Computed values

A-La2O3, F replacing O, charge 0, spin 1/2, on the O site with 6 La at a mean 2.73 Å, about C3v symmetry, nucleus: La with 7 O at 2.33 to 2.75 Å, 3.86 Å from the atom with the most spin, mean of 3 alike
functional: DFT-HSE06
remark: hardly checked against measurements for such a metal; this charge is never the stable one; the defect's images may have set the spin's place; the orbital term is left out, and may be large; the isotropic part lacks core polarization
principal ¹³⁹La hyperfine coupling of smallest magnitude: 14.8 MHz
intermediate-magnitude principal value of the ¹³⁹La hyperfine tensor: 15.4 MHz
largest-magnitude principal value of the HFC tensor A(¹³⁹La): 16.1 MHz